At the HSE06 level, As1 Co1 S3 (C2/m, no. 12) shows a theoretical electronic band gap of 0.00 eV.

At the HSE06 level, Ag2 As1 Mn2 S6 (C2/c, no. 15) (remark: doubtful: the cells may differ in a second way, such as a distortion that only some of them made, so their differences needn't come from the stated change) shows a magnetization M of 0.64 μB/atom.

At the r2SCAN level, Ga12 Y1 (Fm-3m, no. 225) shows a density ρ of 5.290 g/cc, a mean nearest-neighbour (NN) spacing of 2.478 Å, a lattice parameter along the a axis of 10.51 Å and an average distance from the Ga site to its 5 nearest neighbors of 2.502 Å.

At the PBEsol level, Co3 Cu4 Ir1 Te8 (R-3m, no. 166) shows a bulk modulus K of 71 GPa.

At the AM05 level, FePt2Zn (Pmmm) (spins up-up-down) shows an average DOS within approximately ±0.4 eV of the Fermi level of 0.827 states/eV per atom, a spin polarisation in the vicinity of the Fermi level of -10.23 %, a max. atomic spin moment m<sub>s</sub> of 2.949 μ_B and a total energy with respect to the ferromagnetically initialised state of 100.6 meV per Fe atom.

According to PBEsol, Ba3 Ir1 O6 (C2/m, no. 12) (+2.4% biaxial strain in the (010) plane, other dimensions held) has a theoretical electronic band gap of 0.00 eV.

At the r²SCAN+rVV10 level, ZrSn4S7Se3 (P3m1) shows a directional harmonic mean hole mass ⟨1/m<sub>h</sub>*⟩⁻¹ of 0.372 m_0.

At the GAM level, Cs2 F5 In1 (P4/mmm, no. 123) shows a formation enthalpy of -2.77 eV atom⁻¹.

According to r2SCAN, BaPbTa2O6 (P4/mmm) (-1% biaxial strain in the (001) plane) has an average DOS within approximately ±0.2 eV of the Fermi level of 0.327 states/eV per atom, a strain energy of 3.761 meV atom⁻¹ and an average of the two in-plane principal stresses (tension taken as positive) of -4.422 GPa.

According to PBEsol, Au6 Pd1 Ti1 (C2/m, no. 12) (+2% uniaxial strain along [100]) has a volume per atom of 16.4 Å3/atom.

At the r2SCAN level, Pd1 Sn1 (P6/mmm, no. 191) (on the lattice of AgSn) shows a mean nearest-neighbour (NN) spacing of 2.927 Å and an average distance from the Pd site to its 10 nearest neighbors of 2.932 Å.

At the r²SCAN+rVV10 level, Pt1 S2 Se2 Ti1 (P-3m1, no. 164) (-2.25% biaxial strain in the (11-20) plane, other dimensions held) shows a strain energy of 7.079 meV atom⁻¹ and an average of the two in-plane principal stresses (tension taken as positive) of -2.545 GPa.

According to r2SCAN, Ge1 Sn1 (C2/m, no. 12) (+0.8% biaxial strain in the (001) plane) has an average DOS within approximately ±0.2 eV of the Fermi level of 0.017 states/eV per atom, a strain energy of 1.066 meV atom⁻¹ and an average of the two in-plane principal stresses (tension taken as positive) of 0.847 GPa.

At the SG4 level, Cr4 Mo2 Nb1 (R-3m, no. 166) (on the lattice of VCr4Mo2) shows an average DOS within approximately ±0.2 eV of the Fermi level of 0.613 states/eV per atom.

According to sX-LDA, Au1 Bi2 Cu1 O2 Se2 (P-4m2, no. 115) has a theoretical smallest direct gap of 1.123 eV.

According to LDA, Al2 Ga1 Hf3 Ir2 Pd1 (Amm2, no. 38) (remark: doubtful: it includes the strain energy of another functional's geometry) has a formation enthalpy of -0.91 eV atom⁻¹.